Simulation summary

amorphous Al2O3 on amorphous InGaZn4O7, O vacancy with 2 N in place of 2 O beside it (charge +2; 1.2 Å into the amorphous Al2O3 from the interface; nearest its centre are Al at 1.3 Å, N at 1.6 Å and N at 1.8 Å) in a stack by PBEsol on HSE06 geometries (remark: atoms' shifts narrowly missed their lab check; one small model of the interface; includes a wider rearrangement of the stack) → initial-state Al 2p BE with the defect minus that without it, for one atom 3.6 Å from the defect center 0.13 eV, initial-state O 1s BE with the defect minus that without it, for one atom 3.7 Å from the defect center -0.29 eV, initial-state O 1s BE with the defect minus that without it, for one atom 3.8 Å from the defect center 0.86 eV, initial-state Al 2p BE with the defect minus that without it, for one atom 3.8 Å from the defect center 0.74 eV, initial-state O 1s BE with the defect minus that without it, for one atom 4.1 Å from the defect center 1.44 eV, initial-state Al 2p BE with the defect minus that without it, for one atom 4.2 Å from the defect center 0.82 eV
aqueous conversion of [Mn(C2H7NO)(H2O)4]²⁺ (octahedral, sextet, ligand bound by 1 alcohol OH and 1 amine N, protonated at coordinated alcohol O) to [Mn(C2H7NO)(H2O)5]²⁺ (octahedral, sextet, ligand bound by 1 amine N, protonated at alcohol O), balanced by liquid water; ligand, in any protonation state: ethanolamine by r2SCAN-D4/SMD//B3LYP-D4 with no outer waters (remark: not checked against measurements) → standard Gibbs free energy change at 25 °C 12.9 kJ mol⁻¹
SiF(OH)<sub>2</sub>⁺ → OH⁺ + SiF(OH) (gas phase) by ωB97M-V//ωB97X-D3(BJ) (remark: not checked against measurements) → ΔE<sub>diss</sub>(0 K) 8.85 eV
a Si dangling bond (backed by three O) near the interface of SiO2 on Si(001) (model 3), 3.6 Å into the amorphous SiO2 from interface 2, total charge 0, reaction: Si• + NH3 → Si-NH2 + H by r2SCAN+rVV10 (remark: one path at one site in one model; the bonds that change differ from those named; the products have a lower arrangement; not checked against measurements) → reverse barrier 0.26 eV
α-quartz silicon(IV) oxide (#154), As at the Si position neighboring N at the O position, ground-state configuration in each charge state by DD-r2SCAN (remark: not checked against measurements) → (+/0) thermodynamic transition level above the valence band edge 3.39 eV, pressure coefficient of the energy separation from the VBM up to the (+1/0) level 28 meV/GPa, d[E<sub>C</sub> − ε(+1/0)]/dP 101 meV/GPa
transition state in the aqueous cleavage of the Si-H bond of Si-H at a corner of a ten-atom cage cut from silicon and capped with H, as on a (111) face (a cluster model of silicon) by HF, 3 further explicit waters, etchant at 1 mol/L, direct path with no adduct; at this point: Si-F forms, Si-H breaks and 3 H transfers by ωB97M-V/SMD//B3LYP-D4 → Wiberg bond order (WBO) of the silicon–hydrogen bond to the leaving group 0.37, IAO-derived charge of the silicon center 0.54 e, net atomic charge of the leaving H from IAO population analysis -0.27 e, Si-F WBO (bond being formed) 0.50
reaction of adsorbed Co(CH<sub>2</sub>CHCH<sub>2</sub>) with adsorbed H to give adsorbed Co and adsorbed CH<sub>3</sub>CHCH<sub>2</sub> on Al/Co-terminated CoAl(110) by harmonic transition-state theory on r2SCAN+rVV10//rev-vdW-DF2 (remark: the same calculation in rev-vdW-DF2 missed its lab check on barriers; the energy of spin polarization is rev-vdW-DF2's; the program warned about an electronic state; may be too high, as its change with spin is borrowed; the slab's lower magnetic state isn't used) → log10 k<sub>fwd</sub> (s⁻¹ per site, unit coverages) at 200 °C -3.6, log10 k<sub>fwd</sub> (s⁻¹ per site, unit coverages) at 300 °C -0.8, log10 k<sub>fwd</sub> (s⁻¹ per site, unit coverages) at 400 °C 1.1, log10 k<sub>b</sub> (s⁻¹ per site, unit coverages) at 300 °C 3.9
gaseous pentamethylcyclopentadiene (C5Me5H), C atom (bonded to 3 H and C; C-C 1.49 Å; the higher in binding energy of 2 such; one of 2 alike), isolated molecule by PBEsol ΔSCF on r2SCAN+rVV10 geometries → vacuum-referenced C 1s core-level binding energy calibrated against one experimental peak 290.37 eV, ΔE<sub>B</sub>(C 1s) relative to C bound to 4 H in CH<sub>4</sub>(g) -0.47 eV
single Re atom on free-standing monolayer 1H-MoS<sub>2</sub> with one S of the top layer substituted by O by rev-vdW-DF2 on r2SCAN+rVV10 geometries (remark: the same calculation in r2SCAN+rVV10 missed its lab check; a second code binds it more weakly) → E<sub>sheet</sub> + E<sub>free</sub> atom − E<sub>sheet</sub>+atom at the most stable site 3.58 eV, energy at the top of the pass-through barrier, relative to the atom far from the sheet -0.50 eV
dissociation of adsorbed CH<sub>3</sub>CH(CH<sub>2</sub>)NCHCNC(CH<sub>2</sub>)CH<sub>3</sub> into adsorbed CH<sub>3</sub>CH(CH<sub>2</sub>)NCHCNC(CH<sub>2</sub>)CH<sub>2</sub> and an adsorbed H atom on Ni-terminated δ-Ni<sub>2</sub>Si(100) (axes b < a < c) by harmonic transition-state theory on RPBE//rev-vdW-DF2 → log10 of the forward rate constant in s⁻¹ at 200 °C 3.8, log10 of the forward rate constant in s⁻¹ at 300 °C 5.3, log10 of the forward rate constant in s⁻¹ at 400 °C 6.4, log10 k<sub>b</sub> (s⁻¹ per site, unit coverages) at 300 °C 8.0
amorphous In2O3, In atom (neighbours O at 2.11, 2.13, 2.14, 2.14 and 2.25 Å; nearest metal In at 3.18 Å; 2.17 Å from the defect) at an O vacancy (charge +1; the missing O was bonded to 4 In; nearest metals In at 1.9 Å, In at 2.2 Å, In at 2.2 Å, In at 2.7 Å and In at 4.0 Å) by HSE06 on r2SCAN geometries (remark: a learned potential made the glass; it may ionize in a larger cell; this form is never the stable one in HSE06) → site-projected s spin magnetisation (PAW sphere) 0.007 electrons, p-projected spin density integrated over the atomic PAW sphere 0.005 electrons, d-orbital spin population in the atom's PAW sphere 0.003 electrons
Ru(CH2C(CH)CH2) adsorbed on Ru/Si-terminated CsCl-type RuSi(110) by RPBE//rev-vdW-DF2 (remark: the same calculation in rev-vdW-DF2 missed its lab check) → formation energy, ΔE<sub>form</sub>, using solid Ru, CH<sub>4</sub> gas and H<sub>2</sub> gas as references 6.19 eV